With DFT-LDA, we obtain for vacancy-compensated Dy-doped Pca2₁ ZrO$_{2}$, Dy on 12.5% of cation sites and vacancies on 3.12% of O sites (stress-free, Zr$_{28}$Dy$_{4}$O$_{62}$ SQS supercell, one configuration) (remark: not checked against measurements; a more distorted form of the stress-free polar phase is lower; 4f levels left out) a calculated band gap E$_{g}$ (counting any defect levels) of 3.44 eV.

With transition-state theory on optB88-vdW//r2SCAN+rVV10, we obtain for tricarbonyl(cycloheptatriene)molybdenum adsorbed on a full inhibitor layer of bis(dimethylamino)dimethylsilane (bound by SiMe2(NMe2)2 → SiC6H17N2* + ½ H2; 2.0 per nm²), less one molecule per cell, on clean (110) facet of Mo (1.54 nm² surface unit cell) (remark: not checked against measurements; the adsorbed molecule has taken so much charge that it has all but reacted; with estimated vibrations) an Arrhenius activation energy E$_{a}$,des for desorption of the intact molecule, T = 250 °C of 5.25 eV, a log10[k$_{des}$,mol (s⁻¹)] at 150 °C of -41.2, a log10[k$_{des}$,mol (s⁻¹)] at 250 °C of -29.2 and a log10[k$_{des}$,mol (s⁻¹)] at 350 °C of -21.1.

With LAK on r2SCAN geometries, we obtain for an In atom (neighbours O at 2.07, 2.09, 2.12, 2.18 and 2.22 Å; nearest metal Zn at 3.30 Å; 2.28 Å from the defect) at an O vacancy (charge +2; the missing O was bonded to 3 In and 1 Zn; nearest metals Zn at 2.1 Å, In at 2.2 Å, In at 2.3 Å, In at 2.3 Å and Ga at 3.4 Å) in amorphous mixed oxide of indium, gallium and zinc in the atomic proportions 10:1:1 (remark: such values missed their lab check, which had only other elements; a learned potential made the glass) a C_Q(¹¹⁵In) of 251 MHz and an electric-field-gradient (EFG) asymmetry η of 0.50.

Calculations on aluminum on the molybdenum site (AlMo) in cubic Mo$_{3}$Al [Pm$\bar{3}$n] with RPBE + defect scattering theory (remark: not checked against measurements) yield a residual resistivity per atomic percent in the dilute limit of 34.0 μΩ cm per at.%.

With DD-r2SCAN, we obtain for the vacancy-tellurium pair (VSi–TeSi) in diamond cubic silicon (total magnetization (μB): 1 for q = +1, 2 for q = 0) (remark: the spin is unsure) a trap level E$_{t}$ − E$_{v}$ (+/0) of 0.46 eV and a donor ionization energy (+/0) of 0.69 eV.

With ωB97M-V/C-PCM//B3LYP-D4, we obtain for the aqueous cleavage of the Si-N bond of Si(OSiH3)3-NHSiH3 (a cluster model of silicon oxynitride) by HF (3 further explicit waters, etchant at 1 mol/L, an alternative to the lowest path found, associative path) (remark: this method missed its lab check; ωB97M-V's Si-N barriers are far below those from measured etch rates) an overall free-energy barrier ΔG‡ (25 °C, largest climb from the reactants or any earlier minimum) of 70.1 kJ mol⁻¹.

With r2SCAN+rVV10, we obtain for the etch reaction ZrF4(s) + 4 CH3OH(g) → Zr(OCH3)4(g) + 4 HF(g) of bulk ZrF4 [C2/c] an energy change of the overall reaction per etched atom of 4.53 eV.

With r2SCAN+rVV10//rev-vdW-DF2, we obtain for SiHBr$_{3}$/C49-TiSi$_{2}$(021) (Si-terminated, a < c < b) (remark: the same calculation in rev-vdW-DF2 missed its lab check on binding energies) a harmonic free energy of adsorption at 10 Pa and 200 °C of 0.86 eV, a harmonic free energy of adsorption at 10 Pa and 300 °C of 1.11 eV and a harmonic free energy of adsorption at 10 Pa and 400 °C of 1.37 eV.

With HSE, we obtain for the fluorine-carbon pair (F$_{\mathrm{i}}$–C$_{\mathrm{O}}$) in monoclinic hafnium oxide [P2$_{1}$/c] (charge 0, spin 1/2, on the O site with 3 Hf at a mean 2.08 Å, about C1 symmetry, nucleus: Hf with 7 O at 2.04 to 2.22 Å, 3.29 Å from the atom with the most spin) (remark: a lower, rearranged state exists) a ∫(ρ↑ − ρ↓) dV over the atom's Voronoi cell of 0.011 electrons, a net s-electron spin within the atom's projector augmented-wave sphere of 0.001 electrons, a spin-up minus spin-down p occupation in the atom's PAW sphere of 0.001 electrons and a d-orbital spin population in the atom's PAW sphere of 0.010 electrons.

With scalar-relativistic ωB97M-V, we obtain for a free pair of neutral nickel and platinum atoms (lowest electronic state found, unrestricted calculation) (remark: unlike r2SCAN's) a net unpaired electron count at an internuclear distance of 1.1 Å of 0.00, a net unpaired electron count at an internuclear distance of 1.2 Å of 0.00 and a net unpaired electron count at an internuclear distance of 1.3 Å of 0.00.

Calculations on SiClN(CH$_{3}$)$_{2}$ on the Si-terminated (111) surface of NiSi$_{2}$ with RPBE//rev-vdW-DF2 (remark: the same calculation in rev-vdW-DF2 missed its lab check) yield a formation energy, gas references CH$_{4}$, NH$_{3}$, SiH$_{4}$, HCl and H$_{2}$ of 1.37 eV.

With rev-vdW-DF2//r2SCAN+rVV10, we obtain for the reaction Zr(NMe2)* + F* + HNMe2(g) → Zr(NMe2)2* + HF(g) at a top Zr atom (originally bonded to already come out onto the surface, 6.4 Å from its site, and has 6 F) on surface-fluorinated monoclinic ZrO$_{2}$($\bar{1}$11) (F coverage: 18.0 atoms/nm²) (rebuilt surface geometry, in-plane cell area 1.33 nm²) (remark: not checked against measurements; includes a rearrangement of the surface; the surface has many rebuilt forms, and lower ones may exist; the surface is metastable, as it has a lower form) a reaction energy of the ligand's uptake of 0.92 eV.

Calculations on the hydrogen-fluorine pair (H$_{\mathrm{i}}$–F$_{\mathrm{O}}$) in rhombohedral perovskite lanthanum aluminate (most favourable atomic arrangement for each defect charge) with DD-r2SCAN (remark: rough, as the host's stress is far from linear; not checked against measurements) yield a relaxation volume in charge state 0 of 8.5 Å³, a slope of the defect formation energy versus biaxial strain in the (001) plane (tensile positive) for charge state 0 of -219 meV/%, a rate of change of the formation energy with uniaxial-stress tensile strain along [100], q = 0, lowest value over orientations of -237 meV/% and a rate of change of the formation energy with uniaxial-stress tensile strain along [100], q = 0, highest value over orientations of 58 meV/%.

Calculations on Zn in place of one Co atom 4.3 Å below the Co/Si-terminated CoSi(100) surface with rev-vdW-DF2 (remark: this method missed its lab check on pure metals; the clean slab may be magnetic) yield a substitution energy of Zn for Co relative to solid Zn and ferromagnetic bulk Co of 2.05 eV.

Calculations on F on O's site in alpha-quartz SiO2 [P3221] (net spin 1 μB at charge 0 and 0 μB at charge -1, in a metastable form at charge 0) with HSE (remark: one charge is never the lowest (negative U); it has rearranged away from the named sites; such values missed their lab check) yield a relaxation energy in charge state 0, from the equilibrium geometry of charge state -1 of 2.75 eV and a relaxation energy in charge state -1, from the equilibrium geometry of charge state 0 of 3.04 eV.

Calculations on an O atom (bonded to 2 Ga and 1 Zn; 2.84 Å from the defect) at an O vacancy holding one H (charge +1; as H on metal; the missing O was bonded to 3 In and 1 Ga; nearest metals Ga at 1.9 Å, In at 2.3 Å, In at 2.4 Å, In at 2.5 Å and In at 3.0 Å) in low-density a-InGaZnO$_{4}$ (ρ = 5.53 g/cm³) with LAK on r2SCAN geometries (remark: such values missed their lab check; a learned potential made the glass) yield an electric quadrupole coupling constant C_Q of the O-17 nucleus of 4.41 MHz.

Calculations on a surface Ru atom (bonded to 9 Ru, and to Zn of the adsorbate; level with the adsorbate-free surface's top heavy atom; one of 3 alike) beside the adsorbed product of the step ZnEt2 → ZnEt* + Et* on bare Ru(0001) (coverage 0.99 per nm²) with PBEsol ΔSCF on r2SCAN+rVV10 geometries (remark: its lab check passed, but had no case like this; the product may have lower forms) yield a Ru 3d5/2 core-level binding energy (CLBE, Fermi-level reference, aligned to one measured peak) of 279.64 eV and a Ru 3d5/2 CLS relative to the substrate component of -0.36 eV.

Calculations on grain-boundary Ag in fcc Cu (Σ13 symmetric tilt, plane (510), axis [001]) (taking the place of copper atoms, 1.02 solute atoms per square nanometre) with LAK + Landauer transport (remark: the same calculation in r2SCAN missed its lab check on pure metals' clean boundaries; may not be converged) yield a RA_doped − RA_clean of 0.009 fΩ m², an ASR (area-specific resistance) of 0.124 fΩ m², a mean electron reflection probability of 12.3 % and a Landauer conductance per unit area of 0.9877 ×10¹⁵ S/m².

Calculations on w-Al$_{0.75}$Sc$_{0.25}$N:(Be,O) with Be substituting 4.17% of cations and O substituting 4.17% of anions (0 GPa, Al$_{34}$Sc$_{12}$Be$_{2}$N$_{46}$O$_{2}$ quasirandom supercell, single configuration, one polar domain) with GGA-PBEsol (remark: not checked against measurements) yield a piezoelectric modulus e$_{33}$ of 2.44 C/m2, a piezoelectric modulus e$_{31}$ of -0.69 C/m2, a piezoelectric modulus e$_{15}$ of -0.26 C/m2 and a piezoelectric stress constant e$_{31}$,f of a clamped thin film of -2.10 C/m2.

With optB88-vdW//r2SCAN+rVV10, we obtain for the reaction Mo(MeCp)(CO)2(NO) → Mo(CO)2(NO)* + MeCp* (Mo(MeCp)(CO)2(NO) = dicarbonyl(methylcyclopentadienyl)(nitrosyl)molybdenum) on Cu$_{2}$O(100) slab with 5.6 bridge-bonded OH per nm² (native Cu oxide model) (1.43 nm² surface unit cell) (remark: r2SCAN+rVV10 missed its lab check on barriers) an energy barrier with respect to the adsorbed state of 1.85 eV and a transition-state energy referenced to the reactants at infinite separation of 0.91 eV.

With a collision-limit estimate on r2SCAN-D4//PBE0-D3(BJ), we obtain for the gas-phase reaction NbMeCl4 → NbCl4 + Me (remark: not checked against measurements) a log10(k∞,max/s⁻¹) at 200 °C of 0.5, a log10(k∞,max/s⁻¹) at 300 °C of 3.5 and a log10(k∞,max/s⁻¹) at 400 °C of 5.7.

Calculations on the reaction Ru(PhEt)(Et-chd) → RuC8H12(H)* + C8H10* (addition of the surface's N-H to its Et-chd ligand and its Ru, with what it took from the surface in brackets, in which further bonds part too; Ru(PhEt)(Et-chd) = (1-ethyl-1,4-cyclohexadiene)(ethylbenzene)ruthenium) on β-Si3N4(0001) with 6.0 OH and 6.0 NH per nm² (1.50 nm² cell) with r2SCAN+rVV10 (remark: not checked against measurements; other bonds change too; the path runs on past a lower product; the slab has a lower form) yield a reaction energy with the products still adsorbed, referenced to the separated reactants of 0.79 eV.

Calculations on the gas-phase reaction SiCl4(NCMe) → SiCl4 + MeCN (NCMe: acetonitrile) with PBE0-D3(BJ) (remark: a ligand is only loosely held) yield a d(Si-N) to the leaving ligand in the reactant of 3.934 Å, a summed Wiberg-Mayer bond order to the departing ligand of 0.00, a Q$_{Bader}$(L), L = leaving ligand, reactant geometry of 0.00 e and an electronic dissociation energy with fragments kept at their geometries in the reactant of 13 kJ mol⁻¹.

With LAK with a full core hole on r2SCAN geometries, we obtain for an O atom (neighbours Ga at 1.86 Å (which has 4 O), In at 2.09 Å (6 O), In at 2.15 Å (6 O); 3.41 Å from the defect) at an O vacancy (charge +2; the missing O was bonded to 3 In and 1 Ga; nearest metals In at 2.4 Å, In at 2.4 Å, In at 2.7 Å, Ga at 3.0 Å and Ga at 3.5 Å) in indium gallium oxide (amorphous, 3 In per 1 Ga) (remark: such values missed their lab check; a learned potential made the glass; includes a lasting rearrangement of the glass) an O K-edge onset energy relative to that of the same atom in the defect-free cell of -0.37 eV and an E$_{centroid}$(with defect) − E$_{centroid}$(without defect) for the same atom's O K-edge absorption of 0.23 eV.